Calculated properties

Calculations on triclinic Cs3RbPd2Te3Se (P1) with r²SCAN (remark: doubtful: the k-mesh, or the interpolation on it, may be too coarse) yield a mean electronic relative permittivity of 6.353. Calculations on K2AsOF5 (I4mm) with GGA-PBEsol yield a mean electronic relative permittivity of 2.114, a long-wavelength refractive index (mean over directions) of 1.454 and a birefringence (extraordinary less ordinary index) of 0.020. Calculations on tetragonal Cs3AuI2 (I4/mmm) (using the Rb3AuI2 cell parameters) with LDA yield a mean electronic relative permittivity of 3.822, a long-wavelength refractive index (mean over directions) of 1.955 and a birefringence (extraordinary less ordinary index) of 0.000. Calculations on monoclinic barium gallate (C2) with GGA-PBEsol yield a mean electronic relative permittivity of 3.521 and a long-wavelength refractive index (mean over directions) of 1.876. Calculations on NaAlSTe (I212121) with r²SCAN yield a mean electronic relative permittivity of 4.601 and a long-wavelength refractive index (mean over directions) of 2.145. With LDA, we obtain for tetragonal AlInO2 (I4mm) (uniaxial [110] strain of -1%) a mean electronic relative permittivity of 4.857 and a long-wavelength refractive index (mean over directions) of 2.204. Calculations on Cs2LiAg3F6 (C2) (on the lattice of Cs2Na3LiF6) with GGA-PBEsol (remark: doubtful) yield a mean electronic relative permittivity of 3.231 and a long-wavelength refractive index (mean over directions) of 1.798. With GGA-PBEsol, we obtain for InGa3Ge4O14 (R-3m) (remark: doubtful) a mean electronic relative permittivity of 4.978 and a long-wavelength refractive index (mean over directions) of 2.231. With GGA-PBEsol, we obtain for rhombohedral ZrSn5N8 (R-3m) (remark: doubtful) a mean electronic relative permittivity of 8.838, a mean lattice thermal conductivity at 300 K of 21.31 W/(m K), a lattice thermal conductivity across the c axis at 300 K of 20.75 W/(m K), a lattice thermal conductivity along the c axis at 300 K of 22.42 W/(m K), a mean lattice thermal conductivity at 300 K with a single isotope of each element of 21.95 W/(m K) and a long-wavelength refractive index (mean over directions) of 2.973. With r²SCAN, we obtain for hexagonal rubidium monogermanide (P-62m) (remark: doubtful) a mean electronic relative permittivity of 4.244 and a long-wavelength refractive index (mean over directions) of 2.060. With GGA-PBEsol, we obtain for Mg2Cd2STe3 (Pmm2) (remark: doubtful) a mean electronic relative permittivity of 6.738 and a long-wavelength refractive index (mean over directions) of 2.596. Calculations on BaTe (Pm-3m) (-1.5% biaxial strain in the (001) plane, other dimensions held) with GGA-PBEsol (remark: doubtful) yield a mean electronic relative permittivity of 9.834 and a long-wavelength refractive index (mean over directions) of 3.136. In experiments on unstrained BaTe (Fm-3m), the refractive index is 2.379 (at 656 nm). In experiments on unstrained BaTe (rock-salt, Fm-3m), the electronic permittivity is 5.3. Calculations on orthorhombic KNa2AuS2 (Pnnm) with GGA-PBEsol yield a mean electronic relative permittivity of 3.708 and a long-wavelength refractive index (mean over directions) of 1.925. Calculations on rhombohedral B5P2AsSb2 (R3m) with GGA-PBEsol (remark: doubtful) yield a mean electronic relative permittivity of 10.44, a mean lattice thermal conductivity at 300 K of 147.1 W/(m K), a lattice thermal conductivity across the c axis at 300 K of 194.1 W/(m K), a lattice thermal conductivity along the c axis at 300 K of 52.96 W/(m K), a mean lattice thermal conductivity at 300 K with a single isotope of each element of 168.5 W/(m K) and a long-wavelength refractive index (mean over directions) of 3.232. Calculations on trigonal NaCu3Se2 (P-3m1) with GGA-PBEsol (remark: doubtful) yield a mean electronic relative permittivity of 7.990 and a long-wavelength refractive index (mean over directions) of 2.827. With r²SCAN, we obtain for monoclinic BaSr2CaS4 (P2/m) a mean electronic relative permittivity of 4.402 and a long-wavelength refractive index (mean over directions) of 2.098. Calculations on orthorhombic Cs2PbBrI3 (Immm) (+1.6% (001) biaxial strain, out-of-plane dimension fixed) with GGA-PBEsol yield a mean electronic relative permittivity of 4.145 and a long-wavelength refractive index (mean over directions) of 2.036. Calculations on triclinic CsLi2N (P1) with GGA-PBEsol (remark: doubtful) yield a mean electronic relative permittivity of 6.971 and a long-wavelength refractive index (mean over directions) of 2.640. Calculations on orthorhombic Al3GaP4 (Amm2) with r²SCAN yield a mean electronic relative permittivity of 7.556 and a long-wavelength refractive index (mean over directions) of 2.749. Calculations on tetragonal SrAgSCl (P4/nmm) (uniaxial [001] strain of -2.4%) with GGA-PBEsol (remark: doubtful) yield a mean electronic relative permittivity of 5.977 and a long-wavelength refractive index (mean over directions) of 2.445. Calculations on Y2Au2S3O (Pm) with r²SCAN (remark: doubtful: it relaxed to a cell whose proportions differ from the given one's by over 8%) yield a mean electronic relative permittivity of 6.073 and a long-wavelength refractive index (mean over directions) of 2.464. With r2SCAN+D3(BJ), we obtain for LaHfNO2 (I212121) a mean electronic relative permittivity of 5.821 and a long-wavelength refractive index (mean over directions) of 2.413. Calculations on M'-yttrium orthotantalate (P2/c) (ε_biax = -0.5% in the (010) plane) with EV93 yield a mean electronic relative permittivity of 4.450 and a long-wavelength refractive index (mean over directions) of 2.110. Calculations on tetragonal NaInSe2 (I-42d) with r²SCAN yield a mean electronic relative permittivity of 4.815 and a long-wavelength refractive index (mean over directions) of 2.194.